According to optB88-vdW//rev-vdW-DF2, CHOH(ad) on a Mo(321) slab preloaded with 1.8 acac ligands per nm² (1.67 nm² cell, acac: acetylacetonate) (remark: the same calculation in rev-vdW-DF2 missed its lab check on clean surfaces; the layer has a lower arrangement that the search missed; the clean surface's cell may differ in width) has an adsorption energy relative to that on the clean surface (positive = destabilized) of 0.04 eV.

According to r2SCAN, grain boundary diffusion of As along the Σ5 (310)[001] symmetric tilt grain boundary in fcc Rh (remark: this method missed its lab check) has a diffusion barrier of the As_RhV_Rh pair along [001] of 1.21 eV and a diffusion barrier of the As_RhV_Rh pair along [1-30] of 1.16 eV.

At the ωB97M-V//ωB97X-D3(BJ) (ωB97X-V for some structures) level, the precursor complex in the gas-phase ligand metathesis of WH3(O)Cl with AlH3 giving WH4(O) and AlH2Cl (multiplicity: singlet) (remark: not checked against measurements) shows a ΔH(298 K) relative to separated reactants of -121.0 kJ mol⁻¹.

According to r2SCAN on HSE06 geometries, vanadium replacing Ge in rutile GeO2 (space group P42/mnm, tetragonal) (charge 0, spin 1/2, about D2h symmetry, nucleus: V with 6 O at 1.91 to 1.92 Å, part of the defect and with the most spin) (remark: not checked against measurements) has a ⁵¹V quadrupolar coupling constant of -9.75 MHz.

According to PBEsol on r2SCAN+rVV10 geometries, a self-supporting (101)-cut sheet of tetragonal anatase (I41/amd) TiO2 made up of 6 layers of cations (2×1 cell, bare, 1 Zn on Ti sites and 1 O vacancy per 39 Å² cell, dopants in the middle layers) (remark: not checked against measurements) has a solution energy (taking up wurtzite ZnO and giving off rutile TiO2) of 1.747 eV per Zn and a size of the change in the vacuum-level discontinuity caused by doping of 0.06 eV.

According to r2SCAN on r2SCAN+rVV10 geometries, a C atom (bonded to O and W; one of 5 alike) of intact adsorbed W(CO)6 on bare GaN(10-10) (coverage 1.01 per nm²) (remark: at best metastable, as a reacted form is lower; less sure, as electrons probably drifted into a level that the hole pulls down) has a final-state partial charge on C from Bader analysis, including the charge of the core hole of 0.10 e and a core-hole-induced increase in the adsorbate's Bader electron count (overestimates CT) of 0.35.

According to RPBE//r2SCAN+rVV10, the etch step *InCl + HCl(g) → *InCl-Cl + H (on 1 As), where Cl is shared with In (HCl splitting its H-Cl bond; once the site has reacted with 1 HCl) on bare InAs(110) (1.57 nm² cell) (remark: not checked against measurements) has an adsorption energy E_ads before reaction (negative = exothermic) of -0.20 eV and a product energy minus the sum of the isolated reactant energies of -0.15 eV.

At the PBE0-D3(BJ)/SMD//B3LYP-D4 level, hydrolysis of the Ga–P bond in the GaP cluster model Ga(OH)2(H2O)-PH2 by H2O in aqueous solution (hydrolysis in pure water, 6 additional explicit water molecules) (remark: this method missed its lab check; in ωB97M-V/SMD it lies below a neighboring minimum, so is no barrier from that side; includes the metal's uptake of water; the metal may hold too few waters) shows a ΔG_TS2 relative to the free reactants (Ga-P breaking, T = 25 °C) of -3.1 kJ mol⁻¹.

According to PBEsol, the band of the O-H stretch of OH bonded to three Y (one mode per cell) at the reacting site after the step O-H* + MoO2Cl2 → O-MoO2Cl* + HCl on hydroxylated (111) facet of bixbyite-structured Y2O3 with 3.1 bridged OH groups/nm² (in-plane cell area of 1.9 nm²) (remark: not checked against measurements; the product may have lower forms) has an infrared intensity per cell for polarization perpendicular to the surface of 21 km/mol.

According to r2SCAN+rVV10 with HSE06 band edges, Gd on Ge's site in Ge4Se3S (space group P-1) (an ordered alloy, on the 2i site with 1 S + 2 Se neighbours at a mean 2.53 Å, with chemical potentials relative to the elements of 0 eV for Gd and 0 eV for Ge) (remark: not converged with the cell's size; the guest's 4f shell is frozen; not checked against measurements) has an E_f(q = +1, EF = E_VBM) of -4.62 eV and a formation energy with the Fermi level at midgap of -3.89 eV.

At the r2SCAN on HSE06 geometries level, Fe replacing Zr (Fe_Zr) in monoclinic ZrO2 (charge -2, spin 2, about C1 symmetry, nucleus: O with 2 Zr at 2.00 to 2.03 Å and 1 Fe at 2.15 Å, 2.15 Å from the atom with the most spin) (remark: in a test radical the isotropic part was over 25% off the all-electron value) shows a ¹⁷O A_iso of -10.7 MHz and an A_dip(¹⁷O) (A∥ = A_iso + 2A_dip) of -2.28 MHz.

According to HSE06, Au replacing Si (Au_Si) in zinc-blende SiC (3C polytype, charge -1, spin 1, about C3v symmetry, nucleus: Si with 4 C at 1.85 to 1.90 Å, 3.09 Å from the atom with the most spin, mean of 6 alike) (remark: the ground state is unsure; the isotropic part lacks core polarization) has a ²⁹Si isotropic hyperfine coupling constant of 5.91 MHz and an axial component b of the ²⁹Si hyperfine tensor (A∥ = a + 2b) of -0.30 MHz.

At the PBEsol level, the band of the bend of CH bonded to two C and Hf (mixed with the C-C stretch of CH bonded to two C and Hf; the 3rd highest in wavenumber of 6 such; 4 modes per cell) at the reacting site after the step O-H* + HfCp2Me2 → O-Hf(C5H5)2Me* + CH4 on low-cristobalite SiO2(101) (single-silanol coverage: 4.9 nm⁻²) (in-plane cell area of 1.6 nm²) (remark: such values missed their lab check in r2SCAN+rVV10; the product may have lower forms) shows an intensity-weighted harmonic frequency ΣI_iω_i/ΣI_i of 1047 cm⁻¹.

According to HSE06 on r2SCAN geometries, Zr interstitial at the 30° Shockley partial dislocation in cubic Si (space group Fd-3m, cubic) (Burgers vector 1/6⟨112⟩, line along ⟨110⟩, glide plane (111), core structure: glide set, with its core atoms paired along the line, one defect per 15.4 Å of line) (remark: the same calculation in r2SCAN missed its lab check) has a defect–dislocation binding energy for q = +1, positive for attraction of 0.71 eV and a defect–dislocation binding energy for q = 0, positive for attraction of 0.95 eV.

According to r2SCAN-D4//ωB97X-D3(BJ), the gas-phase reaction MoO2(acac)2 + cyclo[NHSiH2NHSiH2] → MoO2(NHSiH2NHSiH2OC(CH3)(CHC(O)(CH3)))(acac) (second reactant: a molecular model of a silazane ring of two Si; surface modeled: silicon nitride; acac: acetylacetonate) (remark: not checked against measurements; a structure keeps a stray imaginary mode) has a heat of reaction ΔH at 298 K of -65.9 kJ mol⁻¹.

At the PBEsol ΔSCF on r2SCAN geometries level, F replacing O adjacent to La replacing Hf (F_O–La_Hf) in m-HfO2 (charge -2, on the O site with 3 Hf at 2.04 to 2.14 Å, atom: Hf with 1 F at 2.07 Å and 6 O at 2.11 to 2.29 Å, 2.1 Å from the defect) (remark: such values missed their lab check, which had only other elements; the frozen core may make Hf's shifts 10 to 20% too large) shows a Hf 4f core-level shift relative to the perfect crystal of -1.12 eV.